{"formula": "NO(ad) on a Ru(0001) slab preloaded with 1.9 C5H4Et groups per nm²", "case": "slab cell with a surface area of 1.59 nm²", "xc": "r²SCAN+rVV10//rev-vdW-DF2", "remark": "the same calculation in rev-vdW-DF2 missed its lab check on clean surfaces; the clean surface's cell may differ in width", "ΔE_ads relative to the clean surface (positive = weaker adsorption) [eV]": -0.10}
{"formula": "Rh(cod)Cp adsorbed on Rh(111) precovered with 3.8 NH per nm²", "case": "1.57 nm² cell, cod: 1,5-cyclooctadiene", "xc": "optB88-vdW//rev-vdW-DF2", "remark": "the same calculation in rev-vdW-DF2 missed its lab check on clean surfaces; it binds differently on the clean surface", "ΔE_ads relative to the clean surface (positive = weaker adsorption) [eV]": 0.31}